Simulation summary

At the r2SCAN+rVV10 level, monoclinic Mg4CdIn4Ga2O24P4 (space group #12) shows a calculated band-gap energy of 3.3 eV.

According to r2SCAN, MgRe2N4 (space group Cmm2) has a density ρ of 9.88 g/cm3 and a cohesion energy of 5.67 eV/atom.

According to G0W0 with spin-orbit coupling, Ba3Sn2As4 (space group P21/c) has a calculated band-gap energy of 1.4 eV.

At the r2SCAN+rVV10 level, a (0 0 1) slab of tetragonal lithium aluminum telluride (LiAlTe2) (space group #115) shows an ionization potential of 4.1 eV.

According to PBEsol, monoclinic V2Ti3MgSi2O16 (space group #12) has an average volume per atom of 11 Å³ per atom.

At the r2SCAN+rVV10 level, tetragonal TiNiF8 (space group #113) shows a density ρ of 3.76 g/cm3, an E_hull (compound itself excluded from the hull) of 20 meV atom⁻¹ and a cohesion energy of 4.30 eV/atom.

According to HSE06, monoclinic sodium iridate (Na2IrO3) (space group #12) has a calculated band-gap energy of 0.0 eV. Experiment gives it a band gap of 0.42 eV (Mott gap, approximate).

According to PET-MAD, a tetragonal AlPt8Pd4Ni(1 0 3) slab (space group #127) has a non-dissociative H2O adsorption energy for structures optimised and evaluated with a machine-learning interatomic potential of -0.71 eV.

At the r2SCAN+rVV10 level, triclinic ZnSbO3F (space group #2) shows an average volume per atom of 11 Å³ per atom.

At the r2SCAN level, NiAs-type CoSb (space group P63/mmc) shows a magnetic moment per atom of 0.0 μ_B/atom.

According to r2SCANh, Ag2CdGeTe2Se2 (space group C2) has an average volume per atom of 29 Å³ per atom.

According to r2SCAN+rVV10, interstitial H in rhombohedral YTbSb2 (space group #166) (remark: 4f moments left out) has a change in the cell's net magnetic moment due to a single hydrogen interstitial of 0.00 μ_B.

At the HSE06+D3 level, monoclinic TaB17N18 (space group #8) shows a largest local moment of 0.43 μ_B and a magnetization of 0.00 T.

According to r2SCAN, tetragonal Pt5NiVTa (space group #123) has an E_form of -0.5 eV/atom.

At the HSE06 level, alpha-bismuth trioxide shows a calculated direct band gap of 3.59 eV and a calculated electronic band gap Eg with SOC included of 3.08 eV. As measured, Bi2O3 (P21/c) has a band gap of 2.8 eV (approximate). As measured, Bi2O3 (β, tetragonal, P-421c) has a band gap of 2.58 eV.

At the r2SCAN+rVV10 level, In4As3Te (space group I-42m) shows a magnetic moment per atom of 0.0 μ_B/atom.

According to PBEsol, a hexagonal Ga2Rh3Ca(21-31) slab (space group #191) has a specific surface energy of 1.7 J m⁻².

At the r2SCAN level, interstitial H in Hf5MoN6 (space group C2/m) shows an Eb of one added H atom of -1.10 eV, a volume occupied by a single inserted H atom of 4.2 Å³ and a change in the cell's net magnetic moment due to a single hydrogen interstitial of 0.00 μ_B.

According to r2SCAN+U, triclinic Cu2Ni4Te3O12 (space group #2) has an E_form of -1.1 eV/atom.

According to r2SCAN+rVV10, monoclinic TiPb3O8 (space group #13) has an E_form of -1.6 eV/atom.

At the r2SCAN+U level, monoclinic V2Si4O13 (space group #5) (element: Li) shows a specific capacity Q at full Li insertion of 62 mAh/g.

At the r2SCAN+rVV10 level, Ac3TlO (space group Pm-3m) shows a magnetic moment per atom of 0.0 μ_B/atom.

At the r2SCAN level, KBa5BiZn3Ge5O21 (space group P21) shows an E_form of -2.2 eV/atom.

At the SCAN level, orthorhombic silver antimonate (AgSbO3) (space group #51) shows an E_form of -1.0 eV/atom.